* orthorhombic zirconium disilicide (021)/monoclinic SrGa₄O₇(110) interface: r2SCAN+rVV10 shortest film–substrate distance 1.72 Å, dipole potential step across the interface 1.57 eV
* cubic silver(110)/rhombohedral strontium cyanamide (011̄2) interface: r2SCAN+rVV10 shortest film–substrate distance 2.36 Å, dipole potential step across the interface 1.38 eV
* P21/m MoTe2(001) on R-3m RbNdO2(0001): r2SCAN+rVV10 shortest film–substrate distance 3.78 Å, dipole potential step across the interface 2.93 eV
* cubic lithium sulfide (111)/cubic silicon(111) interface: r2SCAN+rVV10 shortest film–substrate distance 2.94 Å
* cubic VRh₃(110)/cubic yttrium platinum antimonide (110) interface: r2SCAN+rVV10 shortest film–substrate distance 2.59 Å, dipole potential step across the interface 0.605 eV
* Pnma Ni2Si(100) on Pnma YF3(101): r2SCAN+rVV10 shortest film–substrate distance 1.92 Å, dipole potential step across the interface 0.855 eV
* cubic TmTl(110)/cubic ThNiSn(110) interface: r2SCAN+rVV10 shortest film–substrate distance 2.83 Å, dipole potential step across the interface 0.442 eV
* cubic vanadium(110)/cubic barium zirconate (110) interface, lattice match 2: r2SCAN+rVV10 shortest film–substrate distance 1.93 Å, dipole potential step across the interface 2.24 eV
* Fddd BaAu2P4(001) on P4mm BaTiO3(110): r2SCAN+rVV10 shortest film–substrate distance 1.64 Å
* hexagonal lanthanum(0001)/cubic strontium oxide (100) interface: r2SCAN+rVV10 shortest film–substrate distance 2.57 Å, dipole potential step across the interface 2.98 eV
* cubic nickel disilicide (110)/cubic gallium phosphide (110) interface: r2SCAN+rVV10 shortest film–substrate distance 2.29 Å, dipole potential step across the interface 0.158 eV
* Pm-3m Sc3InN(110) on Cc Cu2GeSe3(010): r2SCAN+rVV10 shortest film–substrate distance 2.56 Å, dipole potential step across the interface -2.19 eV
* Im-3m Nb(110) on P3121 GeO2(10-10): r2SCAN+rVV10 shortest film–substrate distance 2.12 Å, dipole potential step across the interface -0.792 eV
* Fm-3m ThGe(100) on P-3m1 CaMg2Bi2(0001): r2SCAN+rVV10 shortest film–substrate distance 2.63 Å, dipole potential step across the interface 0.113 eV
* hexagonal YCu₅(101̄0)/titanium dioxide (101) (I4₁/amd) interface: r2SCAN+rVV10 shortest film–substrate distance 2.01 Å, dipole potential step across the interface -1.55 eV
* I41md TaAs(103) on Pnma Sb2Se3(101): r2SCAN+rVV10 shortest film–substrate distance 2.60 Å, dipole potential step across the interface 0.0248 eV
* orthorhombic tungsten ditelluride (001)/orthorhombic strontium hydride (100) interface: r2SCAN+rVV10 shortest film–substrate distance 3.00 Å, dipole potential step across the interface -0.115 eV
* trigonal tantalum hemicarbide (101̄0)/hafnium oxide (100) (Pca2₁) interface: r2SCAN+rVV10 shortest film–substrate distance 2.03 Å, dipole potential step across the interface 0.0533 eV
* cubic gallium phosphide (110)/cubic zinc aluminate (100) interface, lattice match 2: r2SCAN+rVV10 shortest film–substrate distance 1.85 Å
* R-3m Ca2PI(10-14) on Fd-3m Si(100): r2SCAN+rVV10 shortest film–substrate distance 2.29 Å, dipole potential step across the interface -1.50 eV
* P63/mmc Ti(0001) on Pbcn MgNb2O6(100): r2SCAN+rVV10 shortest film–substrate distance 2.06 Å, dipole potential step across the interface 2.68 eV
* I4/mmm NbGa3(112) on P4/nmm WO3(001), fit 2: r2SCAN+rVV10 shortest film–substrate distance 1.99 Å, dipole potential step across the interface -2.10 eV
* cubic copper(100)/orthorhombic SrSi₆N₈(010) interface: r2SCAN+rVV10 shortest film–substrate distance 1.99 Å, dipole potential step across the interface -0.344 eV
* orthorhombic V₃B₄(001)/cubic cadmium sulfide (100) interface: r2SCAN+rVV10 shortest film–substrate distance 2.14 Å, dipole potential step across the interface -1.92 eV
* orthorhombic Ag₃Sn(001)/monoclinic ScAl₃N₄(010) [wurtzite (11-20)] interface: r2SCAN+rVV10 shortest film–substrate distance 2.20 Å, dipole potential step across the interface 1.05 eV
* cubic NdZn(110)/trigonal SrMg₂N₂(101̄1) interface: r2SCAN+rVV10 shortest film–substrate distance 2.54 Å, dipole potential step across the interface 1.79 eV
* hexagonal yttrium disilicide (101̄0)/tetragonal BST50(110) [perovskite (100)] interface: r2SCAN+rVV10 shortest film–substrate distance 1.81 Å, dipole potential step across the interface 0.249 eV
* cubic SiC₂N₄(100)/tetragonal yttrium pyrogermanate (001) interface: r2SCAN+rVV10 shortest film–substrate distance 1.61 Å
* tetragonal Hf₅Te₄(100)/rhombohedral gallium oxide (011̄2) interface: r2SCAN+rVV10 shortest film–substrate distance 2.05 Å, dipole potential step across the interface -0.238 eV
* hexagonal Ti₂GaC(0001)/hexagonal molybdenum diselenide (0001) interface: r2SCAN+rVV10 shortest film–substrate distance 2.51 Å, dipole potential step across the interface 0.126 eV
* Fm-3m Ag(110) on Pnma Ca2GeO4(100): r2SCAN+rVV10 shortest film–substrate distance 2.34 Å, dipole potential step across the interface 1.82 eV
* hexagonal thulium(0001)/trigonal tellurium(101̄0) interface: r2SCAN+rVV10 shortest film–substrate distance 2.93 Å, dipole potential step across the interface -1.11 eV